DFT results

Crystal	Space group	Functional	Computed electronic band gap [eV]
Sr4Fe2Ru2O11	I4/mmm	r²SCAN+U	1.05